First-principles data

CuNi3Sn2Sb (#8); SevenNet-l3i5 (machine-learned potential); wavenumber of the lowest-lying optical phonon at the Brillouin zone centre (negative if imaginary): 72.14 1/cm
KAuCdS2 (010) (#13), 21.4 Å thick layer; HISS (remark: doubtful: it includes the strain energy of another functional's geometry); surface energy γ: 0.48 J/m²
Sr2IrNiO6 (I4/m), (100) surface, 5.5 Å film; DFT-r2SCAN; mean nearest-neighbour distance: 1.976 Å; separation of the film's two opposite outermost atomic planes: 4.897 Å; shortest interatomic contact: 1.773 Å
TaCrAlC (10-10) (#186), 10.3 Å thick layer; AM05; total magnetic moment per atom: 0.19 Bohr magnetons per atom
YInSe3 (010) (#11), 4.1 Å thick layer; DFT-HSE06; computed lowest direct band-gap energy E_dir: 2.611 eV
Hf4CoBi2 (C2/c), Ru substituting for Co, 1 in 4; DFT-HSE06; substitutional energy: -1.30 eV
Nb2Fe3Co (R-3m), Ni substituting for Co, 1 in 4; DFT-PBEsol; average DOS within approximately ±0.4 eV of the Fermi level: 1.270 states/eV per atom; spin polarization ratio near the Fermi energy: 4.03 %; net spin magnetic moment per cell: 10.18 Bohr magnetons; largest local magnetic moment (spin contribution): 1.075 Bohr magnetons
ScIn3AlN5 (100) (#44), 5.1 Å thick layer; DFT-PBEsol (remark: doubtful: the cell's symmetry or starting geometry may have kept it from a lower structure); surface energy γ: 1.63 J/m²
Li2BaSrSb2 (11-20) (#164), 12.1 Å thick layer; HISS; electron affinity χ: 2.26 eV
BaAg2SiSTe3 (#8), Sb substitutional on Si (SbSi), site fraction 1/4; DFT-HSE06; substitutional energy: 1.71 eV
Fe2CoPtB2 (Fmm2), neutral B vacancy, 36-atom cell; HSEsol; average DOS within approximately ±0.4 eV of the Fermi level: 0.279 states/eV per atom; spin polarization ratio near the Fermi energy: -38.61 %; net spin magnetic moment per cell: 43.65 Bohr magnetons; largest local magnetic moment (spin contribution): 3.062 Bohr magnetons
YSc2Ni3, thin film exposing the (110) face, ≈9-Å-thick layer; DFT-PBEsol; average DOS within approximately ±0.2 eV of the Fermi level: 0.686 states/eV per atom
Ti6Ir5 (Cmmm), (010) surface, 19.0 Å film; PET-OMat-S (machine-learned potential); surface energy γ: 1.83 J/m²
ZrP2O6F2 (#164), atomically thin sheet, layer count 3; r²SCAN+D3(BJ); ionization potential: 8.31 eV
Mg2IrInO6 (#146), Fe substitutional on Ir (FeIr), site fraction 1/4; optB88-vdW (remark: not the ground state); net spin magnetic moment per cell: 9 Bohr magnetons; largest local magnetic moment (spin contribution): 2.273 Bohr magnetons
Cu2SnCl6 (#148); r²SCAN+D3(BJ); enthalpy of formation: -0.93 eV/atom
Ga6P2As3Sb (#25), neutral As monovacancy (VAs) (site 2 of 2), 24 atoms per supercell; DFT-HSE06; computed occupied-unoccupied gap: 0.000 eV
PbSnSSe (010) (#11), 8.4 Å thick layer; HSE12s; ionization potential: 5.10 eV
CuAu-type copper indium disulfide, Fe substitutional on Cu (FeCu), site fraction 1/8; DFT-HSE06; computed largest Eg near the Fermi energy: 0.669 eV; computed occupied-unoccupied gap: 0.199 eV; net spin magnetic moment per cell: 3 Bohr magnetons; largest local magnetic moment (spin contribution): 2.829 Bohr magnetons [measured: undoped CuInS2 (chalcopyrite, I-42d): band gap 1.5 eV]
vanadia (#43), neutral O monovacancy (v_O) (site 2 of 3), 28 atoms per supercell; WC; computed largest Eg near the Fermi energy: 1.823 eV; computed occupied-unoccupied gap: 0.907 eV [measured: undoped V2O5 (Pmmn): band gap 2.3 eV]
Cd3Zn2S3Te2 (010) (#8), 6.3 Å thick layer; AM05; ionization potential: 5.53 eV
rhombohedral perovskite LaCuO3, Mo substitutional on Cu (MoCu), site fraction 1/8; DFT-r2SCAN; unit cell dimension a: 5.567 Å; lattice constant c: 13.29 Å; avg. dopant–NN distance (6 neighbors): 1.901 Å; atomic volume change ΔΩ/Ω0: 3.781 %
V6RuPd (Pm-3), neutral Ru-on-V antisite, 32-atom cell; r²SCAN+SOC; average DOS within approximately ±0.4 eV of the Fermi level: 0.915 states/eV per atom
CuInSiTe4 (I-4), Se substituting for Te, 1 in 20; TM; computed largest Eg near the Fermi energy: 1.213 eV; computed occupied-unoccupied gap: 1.213 eV